Calculated properties

Task: estimate the the study of adsorption in HSE06+D4 (starting from r2SCAN's structures) result for ilmenite sodium niobium oxide(0001) surface.
Answer: adsorption energy of OH by HSE06+D4 2.36 eV

Task: estimate the the study of adsorption in HSE06+D4 (starting from r2SCAN's structures) result for murdochite-type Ni6MnO8(311) surface (space group Fm-3m).
Answer: adsorption energy of OH by HSE06+D4 -0.443 eV

Task: estimate the the study of adsorption in HSE06+D4 (starting from r2SCAN+rVV10's structures) result for the (10-10) surface of Ta3Se4 (space group P63/m).
Answer: adsorption energy of OH by HSE06+D4 -2.62 eV, adsorption energy of O by HSE06+D4 -2.67 eV and adsorption energy of O less that of OH by HSE06+D4 -0.05 eV

Q: What does the study of adsorption in HSE06+D4 (starting from r2SCAN's structures) give for M′-type samarium tantalate(010) surface?
A: The adsorption energy of OH by HSE06+D4 is 1.89 eV.

Q: What does the study of adsorption in HSE06+D4 (starting from r2SCAN's structures) give for the (001) surface of HfMoN (space group P4/nmm)?
A: The adsorption energy of OH by HSE06+D4 is -0.79 eV.

Task: estimate the the study of adsorption in HSE06+D4 (starting from r2SCAN's structures) result for the (20-1) surface plane of niobium(V) oxide (Nb2O5) (space group C2/m).
Answer: adsorption energy of OH by HSE06+D4 1.797 eV

Task: estimate the the study of adsorption in HSE06+D4 (starting from r2SCAN's structures) result for the (0001) surface of NiSnO3 (space group R-3).
Answer: adsorption energy of OH by HSE06+D4 1.386 eV

Q: What does the study of adsorption in HSE06+D4 (starting from r2SCAN's structures) give for the (100) surface plane of BWO (Bi2WO6) (space group Aea2)?
A: The adsorption energy of OH by HSE06+D4 is 1.60 eV.